First-principles data

Compound & Symmetry & System & Functional & Remark & Result & measured \\
\hline
A15 V3Sn & Pm-3n & Ir substituting for V, 1 in 24 & DFT-PBEsol & - & substitutional energy -1.14 eV & - \\
orthorhombic Ca3In3Sn2(010) & Cmcm & 11.6 Å thick film & DFT-HSE06 & - & D(E) averaged from about 0.2 eV below to about 0.2 eV above EF 0.340 states/eV per atom & - \\
orthorhombic ordered Mg0.4Zn0.6O & Imm2 & - & SevenNet-0 (machine-learned potential) & - & V/N 12.4 Å³ per atom & - \\
hexagonal BaMgAu & P-6m2 & lanthanum replacing barium, substitution level 1/8 & DFT-r2SCAN & doubtful & substitutional energy 0.08 eV & - \\
tetragonal cobalt distannide (CoSn2) & I4/mcm & - & r2SCAN+rVV10 & - & E_form 0.05 eV per atom & - \\
tetragonal TiCo2Al3(110) & P4/mmm & 4.0 Å thick film & DFT-HSE06 & - & total magnetic moment per atom 0.68 μB per atom & - \\
cubic Cs2SnHgBr6 & Fm-3m & neutral tin vacancy, simulation box of 40 atoms & Hartree-Fock & - & highest spin magnetic moment among all atomic sites 0.260 μ_B & - \\
B-tantala & C2/c & zinc replacing tantalum, substitution level 1/12 & DFT-PBEsol & - & calculated largest gap near EF 2.797 eV; calculated energy of the lowest unoccupied state relative to the highest occupied state 0.000 eV & undoped Ta2O5 (phase not stated): band gap = 4.0 eV (approximate) \\
tetragonal ordered Mg0.2Cd0.8O(001) & I4/m & 6.9 Å thick film & HSE12 & - & electron affinity 3.67 eV & - \\
trigonal InSb4Te7 & P-3m1 & neutral tellurium vacancy (site 4 of 4), simulation box of 36 atoms & r2SCAN+D3(BJ) & - & D(E) averaged from about 0.4 eV below to about 0.4 eV above EF 0.271 states/eV per atom & - \\
AuCu3-type Pu3Ga & - & - & DFT-r2SCAN & not the ground state & V/N 24.6 Å³ per atom & - \\
Sn2Si3 & I-4m2 & neutral Sn-on-Si antisite (site 1 of 3), 30-atom cell, Si-rich & SOGGA11 & doubtful: it includes the strain energy of another functional's geometry & defect formation energy -0.42 eV & - \\
monoclinic InVO4 & C2/m & Tl substituting for In (site 1 of 2), 1 in 4 & DFT-r2SCAN & - & a-axis lattice constant 10.30 Å; lattice parameter b 9.564 Å; unit cell dimension c 7.075 Å; average nearest-neighbor distance at the 6-coordinate dopant site 2.241 Å; volume change per atom 1.786 % & - \\
rhombohedral Cd7S4Se2Te & R3m & neutral selenium vacancy (site 2 of 2), supercell size: 42 atoms, reference: pure elements & DFT-r2SCAN & - & defect formation energy 3.03 eV & - \\
orthorhombic Sr4CuNi3Ge2Si2 & Fmm2 & - & DFT (LDA) & doubtful: it includes the strain energy of another functional's geometry & energy of mixing ΔE_mix (reference states: Sr2Ni2GeSi and Sr2Cu2GeSi, both in space group P4mm) 13.59 meV/atom & - \\
InAl2GaBP5 & Cm & - & DFT-PBEsol & - & energy of mixing ΔE_mix (reference states: InGa3BP5 and InAl3BP5, both in space group R3m) 2.992 meV/atom & - \\